compound  symmetry  functional  result
Rb2CaThO4  No. 10  r2SCAN meta-GGA  electron effective mass mn* (density of states) 0.73 m₀; Nc at room temperature 1.6e+19 cm⁻³; CB1–CB2 separation 0.16 eV; effective mass of a hole (m*h) 1.8 m₀; m*_DOS,h 2.3 m₀; hole effective density of states (Nv) at room temperature 8.9e+19 cm⁻³
Rb3AgF7  No. 127  r2SCAN meta-GGA  electron effective mass mn* (density of states) 24 m₀; Nc at room temperature 3e+21 cm⁻³; CB1–CB2 separation within the CBM spin channel 0.00 eV; effective mass of a hole (m*h) 6.9 m₀; m*_DOS,h 23 m₀; hole effective density of states (Nv) at room temperature 2.8e+21 cm⁻³
C17H20AlNS  No. 2  r²SCAN+rVV10  electron effective mass mn* (density of states) 8.7 m₀; Nc at room temperature 6.5e+20 cm⁻³; CB1–CB2 separation 0.02 eV; effective mass of a hole (m*h) 12 m₀; m*_DOS,h 9.9 m₀; hole effective density of states (Nv) at room temperature 7.8e+20 cm⁻³
CsKNaCl3  No. 11  r²SCAN+rVV10  electron effective mass mn* (density of states) 0.44 m₀; Nc at room temperature 7.3e+18 cm⁻³; CB1–CB2 separation 0.70 eV; effective mass of a hole (m*h) 2.5 m₀; m*_DOS,h 5.3 m₀; hole effective density of states (Nv) at room temperature 3.1e+20 cm⁻³
Ca2CdSnBr8  No. 10  r²SCAN+rVV10  electron effective mass mn* (density of states) 2.0 m₀; Nc at room temperature 7.3e+19 cm⁻³; CB1–CB2 separation 0.26 eV; effective mass of a hole (m*h) 0.99 m₀; m*_DOS,h 1.2 m₀; hole effective density of states (Nv) at room temperature 3.3e+19 cm⁻³
CaLuAl3O7  No. 4  r2SCAN meta-GGA  electron effective mass mn* (density of states) 0.45 m₀; Nc at room temperature 7.7e+18 cm⁻³; CB1–CB2 separation 1.48 eV; effective mass of a hole (m*h) 8.3 m₀; m*_DOS,h 9.4 m₀; hole effective density of states (Nv) at room temperature 7.3e+20 cm⁻³
Li8PoO6  R-3  r2SCAN meta-GGA  electron effective mass mn* (density of states) 2.3 m₀; Nc at room temperature 8.6e+19 cm⁻³; CB1–CB2 separation 0.49 eV; effective mass of a hole (m*h) 6.5 m₀; m*_DOS,h 13 m₀; hole effective density of states (Nv) at room temperature 1.2e+21 cm⁻³
NaTlBeCl4  No. 11  r²SCAN+rVV10  electron effective mass mn* (density of states) 0.91 m₀; Nc at room temperature 2.2e+19 cm⁻³; CB1–CB2 separation 0.59 eV; effective mass of a hole (m*h) 1.1 m₀; m*_DOS,h 1.9 m₀; hole effective density of states (Nv) at room temperature 6.3e+19 cm⁻³
marcasite-type RuTe2  No. 58  r2SCAN meta-GGA  electron effective mass mn* (density of states) 1.7 m₀; Nc at room temperature 5.7e+19 cm⁻³; CB1–CB2 separation 0.00 eV; effective mass of a hole (m*h) 0.45 m₀; m*_DOS,h 0.72 m₀; hole effective density of states (Nv) at room temperature 1.5e+19 cm⁻³
Ba(ClO4)2  Fddd  r2SCAN meta-GGA  electron effective mass mn* (density of states) 0.65 m₀; Nc at room temperature 1.3e+19 cm⁻³; CB1–CB2 separation 0.12 eV; effective mass of a hole (m*h) 8.4 m₀; m*_DOS,h 12 m₀; hole effective density of states (Nv) at room temperature 9.9e+20 cm⁻³
SrAgF6  No. 2  r2SCAN meta-GGA  electron effective mass mn* (density of states) 9.3 m₀; Nc at room temperature 7.1e+20 cm⁻³; CB1–CB2 separation within the CBM spin channel 0.25 eV; effective mass of a hole (m*h) 5.6 m₀; m*_DOS,h 7.8 m₀; hole effective density of states (Nv) at room temperature 5.5e+20 cm⁻³
KNiPS4  No. 136  r²SCAN+rVV10  electron effective mass mn* (density of states) 1.3 m₀; Nc at room temperature 3.6e+19 cm⁻³; CB1–CB2 separation 0.00 eV; effective mass of a hole (m*h) 5.7 m₀; m*_DOS,h 12 m₀; hole effective density of states (Nv) at room temperature 9.8e+20 cm⁻³
C15H17CuN5O  P21  r²SCAN+rVV10  electron effective mass mn* (density of states) 2.9 m₀; Nc at room temperature 1.2e+20 cm⁻³; CB1–CB2 separation within the CBM spin channel 0.00 eV; energy separation to the opposite-spin conduction band minimum 0.38 eV; m*_DOS,h 14 m₀; hole effective density of states (Nv) at room temperature 1.3e+21 cm⁻³
Sr2NiN2  No. 139  r2SCAN meta-GGA  electron effective mass mn* (density of states) 8.7 m₀; Nc at room temperature 6.4e+20 cm⁻³; CB1–CB2 separation within the CBM spin channel 0.16 eV; effective mass of a hole (m*h) 5.8 m₀; m*_DOS,h 7.7 m₀; hole effective density of states (Nv) at room temperature 5.3e+20 cm⁻³
BaCaSc2F10  No. 139  r2SCAN meta-GGA  electron effective mass mn* (density of states) 26 m₀; Nc at room temperature 3.3e+21 cm⁻³; CB1–CB2 separation 0.00 eV; effective mass of a hole (m*h) 27 m₀; m*_DOS,h 27 m₀; hole effective density of states (Nv) at room temperature 3.6e+21 cm⁻³
AgCuGa2O4  No. 187  r2SCAN meta-GGA  electron effective mass mn* (density of states) 0.49 m₀; Nc at room temperature 8.5e+18 cm⁻³; CB1–CB2 separation 1.65 eV; effective mass of a hole (m*h) 3.2 m₀; m*_DOS,h 10 m₀; hole effective density of states (Nv) at room temperature 8.1e+20 cm⁻³
BaSrHfZrO6  No. 216  r2SCAN meta-GGA  electron effective mass mn* (density of states) 1.5 m₀; Nc at room temperature 4.4e+19 cm⁻³; CB1–CB2 separation 0.00 eV; effective mass of a hole (m*h) 2.0 m₀; m*_DOS,h 6.3 m₀; hole effective density of states (Nv) at room temperature 4e+20 cm⁻³
Cs3HoY2Se6  No. 12  r²SCAN+rVV10  electron effective mass mn* (density of states) 1.2 m₀; Nc at room temperature 3.2e+19 cm⁻³; CB1–CB2 separation 0.47 eV; effective mass of a hole (m*h) 0.79 m₀; m*_DOS,h 1.5 m₀; hole effective density of states (Nv) at room temperature 4.6e+19 cm⁻³
Sr2CaPbSe4  No. 10  r²SCAN+rVV10  electron effective mass mn* (density of states) 0.64 m₀; Nc at room temperature 1.3e+19 cm⁻³; CB1–CB2 separation 0.02 eV; effective mass of a hole (m*h) 0.84 m₀; m*_DOS,h 0.95 m₀; hole effective density of states (Nv) at room temperature 2.3e+19 cm⁻³
MoO(P2O7)  Pnma  r2SCAN meta-GGA  electron effective mass mn* (density of states) 5.6 m₀; Nc at room temperature 3.3e+20 cm⁻³; CB1–CB2 separation 0.00 eV; effective mass of a hole (m*h) 3.0 m₀; m*_DOS,h 5.2 m₀; hole effective density of states (Nv) at room temperature 3e+20 cm⁻³
ReHCl6  P-1  r²SCAN+rVV10  electron effective mass mn* (density of states) 5.8 m₀; Nc at room temperature 3.5e+20 cm⁻³; CB1–CB2 separation within the CBM spin channel 0.62 eV; effective mass of a hole (m*h) 6.4 m₀; m*_DOS,h 6.2 m₀; hole effective density of states (Nv) at room temperature 3.9e+20 cm⁻³
Cs2CuSbCl6  No. 225  r²SCAN+rVV10  electron effective mass mn* (density of states) 0.96 m₀; Nc at room temperature 2.3e+19 cm⁻³; CB1–CB2 separation 1.89 eV; effective mass of a hole (m*h) 0.46 m₀; m*_DOS,h 1.2 m₀; hole effective density of states (Nv) at room temperature 3.4e+19 cm⁻³
tarbuttite (Zn2(PO4)(OH))  -  r2SCAN meta-GGA  electron effective mass mn* (density of states) 0.43 m₀; Nc at room temperature 7e+18 cm⁻³; CB1–CB2 separation 2.90 eV; effective mass of a hole (m*h) 3.7 m₀; m*_DOS,h 6.8 m₀; hole effective density of states (Nv) at room temperature 4.4e+20 cm⁻³
C4H18N2O9P2Zn  No. 2  r²SCAN+rVV10  electron effective mass mn* (density of states) 1.0 m₀; Nc at room temperature 2.5e+19 cm⁻³; CB1–CB2 separation 0.92 eV; m*_DOS,h 18 m₀; hole effective density of states (Nv) at room temperature 1.9e+21 cm⁻³; splitting of the top two valence bands 0.11 eV
Rb4I2BrCl  No. 10  r²SCAN+rVV10  electron effective mass mn* (density of states) 0.37 m₀; Nc at room temperature 5.8e+18 cm⁻³; CB1–CB2 separation 0.82 eV; effective mass of a hole (m*h) 3.8 m₀; m*_DOS,h 5.2 m₀; hole effective density of states (Nv) at room temperature 3e+20 cm⁻³
CsAg2VO4  No. 121  r2SCAN meta-GGA  electron effective mass mn* (density of states) 1.1 m₀; Nc at room temperature 2.8e+19 cm⁻³; CB1–CB2 separation 1.03 eV; effective mass of a hole (m*h) 1.6 m₀; m*_DOS,h 1.6 m₀; hole effective density of states (Nv) at room temperature 5.3e+19 cm⁻³
Sr2InSbTe5  No. 36  r²SCAN+rVV10  electron effective mass mn* (density of states) 0.25 m₀; Nc at room temperature 3.2e+18 cm⁻³; CB1–CB2 separation 0.25 eV; effective mass of a hole (m*h) 0.38 m₀; m*_DOS,h 0.90 m₀; hole effective density of states (Nv) at room temperature 2.1e+19 cm⁻³
C4H6N4O4  No. 2  r²SCAN+rVV10  electron effective mass mn* (density of states) 4.0 m₀; Nc at room temperature 2e+20 cm⁻³; CB1–CB2 separation 0.20 eV; effective mass of a hole (m*h) 2.9 m₀; m*_DOS,h 3.8 m₀; hole effective density of states (Nv) at room temperature 1.9e+20 cm⁻³
Y6FeSi2S14  No. 143  r2SCAN meta-GGA  electron effective mass mn* (density of states) 9.2 m₀; Nc at room temperature 7e+20 cm⁻³; CB1–CB2 separation within the CBM spin channel 0.23 eV; m*_DOS,h 12 m₀; hole effective density of states (Nv) at room temperature 9.8e+20 cm⁻³; valence-band separation Ev1 − Ev2 within the VBM spin channel 0.56 eV
Rb2O2  Immm  r2SCAN meta-GGA  electron effective mass mn* (density of states) 1.1 m₀; Nc at room temperature 3e+19 cm⁻³; CB1–CB2 separation 1.44 eV; effective mass of a hole (m*h) 3.0 m₀; m*_DOS,h 2.9 m₀; hole effective density of states (Nv) at room temperature 1.2e+20 cm⁻³
AgGeNbO5  No. 15  r2SCAN meta-GGA  electron effective mass mn* (density of states) 1.3 m₀; Nc at room temperature 3.8e+19 cm⁻³; CB1–CB2 separation 0.28 eV; effective mass of a hole (m*h) 5.3 m₀; m*_DOS,h 9.8 m₀; hole effective density of states (Nv) at room temperature 7.7e+20 cm⁻³
Ca2MnGaS5  No. 36  r2SCAN meta-GGA  electron effective mass mn* (density of states) 2.2 m₀; Nc at room temperature 8.2e+19 cm⁻³; CB1–CB2 separation within the CBM spin channel 0.28 eV; effective mass of a hole (m*h) 1.6 m₀; m*_DOS,h 3.8 m₀; hole effective density of states (Nv) at room temperature 1.8e+20 cm⁻³